Al-terminated Al3Ta(110) with an adlayer of Cl atoms (slab cell with a surface area of 1.4 nm²) was studied in rev-vdW-DF2 (remark: not checked against measurements; the surface itself rearranges; may be far too high, as forms that rebuild the surface were set aside), where its mean reaction energy per adsorbate for forming the adlayer from Cl2(g), at 12.9 nm⁻² equals -1.75 eV. Within r2SCAN+rVV10//rev-vdW-DF2, surface-bound CHC on the (111) facet of iridium (slab cell with a surface area of 1.03 nm²) (remark: the surface itself rearranges; at best metastable in rev-vdW-DF2; a forced packing, past saturation) is found to have an average formation energy per adsorbed species at 9.7 per square nanometre, relative to CH4 and H2 in the gas phase of 3.94 eV. a layer of N,N'-dimethylacetamidinate adsorbed on Ru(10-11) (0.93 nm² cell, Me-amd: N,N'-dimethylacetamidinate) was studied in rev-vdW-DF2 (remark: not checked against measurements), where its mean formation energy per adsorbate at 1.1 per nm², referenced to CH4(g), NH3(g) and H2(g) equals 2.00 eV, its mean formation energy per adsorbate at 2.2 per nm², referenced to CH4(g), NH3(g) and H2(g) equals 2.16 eV and its mean formation energy per adsorbate at 3.2 per nm², referenced to CH4(g), NH3(g) and H2(g) equals 2.57 eV. Within rev-vdW-DF2, an adlayer of Cp on Al/Ir-terminated IrAl(110) (1.02 nm² cell) (remark: not checked against measurements) is found to have an average formation energy per adsorbed species at 1.0 per square nanometre, relative to CH4 and H2 in the gas phase of 4.71 eV, an average formation energy per adsorbed species at 2.0 per square nanometre, relative to CH4 and H2 in the gas phase of 4.65 eV and an average formation energy per adsorbed species at 3.9 per square nanometre, relative to CH4 and H2 in the gas phase of 5.04 eV. Within rev-vdW-DF2, an adlayer of CN on Al/Sc-terminated Al3Sc(111) (1.16 nm² cell) (remark: not checked against measurements; lies above a mixture of thinner and denser layers in rev-vdW-DF2) is found to have a mean formation energy per adsorbate at 3.4 per nm², referenced to CH4(g), NH3(g) and H2(g) of 2.11 eV. an adlayer of SiH3 on the Si-terminated (111) surface of CoSi2 (slab cell with a surface area of 1.12 nm²) was studied in r2SCAN+rVV10//rev-vdW-DF2 (remark: not checked against measurements), where its average formation energy per adsorbed species at 6.3 per square nanometre, relative to SiH4 and H2 in the gas phase equals -0.90 eV, its average formation energy per adsorbed species at 7.2 per square nanometre, relative to SiH4 and H2 in the gas phase equals -0.82 eV and its average formation energy per adsorbed species at 8.1 per square nanometre, relative to SiH4 and H2 in the gas phase equals -0.72 eV. Within optB88-vdW//rev-vdW-DF2, Co adatom layer on CoAl(110) terminated by both Al and Co atoms (slab cell with a surface area of 0.91 nm²) (remark: not checked against measurements) is found to have a mean energy of formation per adsorbate from Co(s) at 17.6 per nm² of 0.27 eV. an adlayer of dmap on Ni/Si-terminated NiSi(111) (1.16 nm² cell, dmap: 1-dimethylamino-2-propoxide) was studied in RPBE//rev-vdW-DF2 (remark: not checked against measurements; may be far too high, as forms that rebuild the surface were set aside), where its ΔE_f per adsorbate at θ = 5.2 nm⁻² (ref. CH4(g), H2O(g), NH3(g), H2(g)) equals 7.99 eV.